DFT results

wurtzite zinc monoxide (P63mc), defect pair of a substitutional Mg impurity at the Zn site and a substitutional Ag impurity at the Zn site, charge -1, atom: Ag with 4 O at 2.28 to 2.30 Å, part of the defect / PBEsol ΔSCF on r2SCAN geometries (remark: such values missed their lab check, which had only other elements) / ΔEB(Ag 3d) relative to Ag_Zn (q = -1): 0.05 eV